Computed values

According to DFT (r2SCAN), the (01-12) surface of Ti5TaC3 (space group P-3m1) (slab: large) has an adsorption energy of H by r2SCAN of -1.121 eV.
According to DFT (r2SCAN), the (100) face of nickel arsenic sulfide (space group P2_13, no. 198) has an adsorption energy of H by r2SCAN of 0.021 eV, an adsorption energy of CO by r2SCAN of -0.72 eV and an adsorption energy of H less that of CO by r2SCAN of 0.74 eV.
At the DFT (r2SCAN) level, the (100) face of Hf2 O1 Zr2 (space group P4/mmm, no. 123) shows an adsorption energy of H by r2SCAN of -0.93 eV, an adsorption energy of S by r2SCAN of -4.30 eV and an adsorption energy of H less that of S by r2SCAN of 3.37 eV.
According to DFT (r2SCAN), the (121) face of Al1 Ni4 (space group I4/m, no. 87) has an adsorption energy of H by r2SCAN of -0.75 eV, an adsorption energy of S by r2SCAN of -2.12 eV and an adsorption energy of H less that of S by r2SCAN of 1.37 eV.
At the DFT (r2SCAN) level, the (100) face of S1 Si3 Th4 (space group I4/mmm, no. 139) shows an adsorption energy of H by r2SCAN of -0.20 eV, an adsorption energy of NH2 by r2SCAN of -0.72 eV and an adsorption energy of H less that of NH2 by r2SCAN of 0.52 eV.
At the DFT (r2SCAN) level, the (111) face of pyrite iridium oxide shows an adsorption energy of H by r2SCAN of -1.07 eV, an adsorption energy of S by r2SCAN of -0.15 eV and an adsorption energy of H less that of S by r2SCAN of -0.92 eV.
According to DFT (r2SCAN), the (130) face of Ge1 N1 Ta3 (space group Cmcm, no. 63) has an adsorption energy of H by r2SCAN of -0.65 eV, an adsorption energy of N by r2SCAN of -1.71 eV and an adsorption energy of H less that of N by r2SCAN of 1.06 eV.
According to DFT (r2SCAN), the (100) face of perovskite calcium ferrate(IV) (space group Pnma, no. 62) has an adsorption energy of H by r2SCAN of -1.78 eV.
According to DFT (r2SCAN), the (20-1) face of Te4 Ti2 V1 (space group C2/m, no. 12) has an adsorption energy of H by r2SCAN of 0.557 eV.
At the DFT (r2SCAN) level, the (110) face of Hf3 Sb1 (space group I-4, no. 82) shows an adsorption energy of H by r2SCAN of -1.24 eV.
At the DFT (r2SCAN) level, the (10-14) surface of Zr2TiN (space group R-3m) (slab: large) shows an adsorption energy of H by r2SCAN of -1.47 eV, an adsorption energy of OH by r2SCAN of -2.998 eV and an adsorption energy of H less that of OH by r2SCAN of 1.52 eV.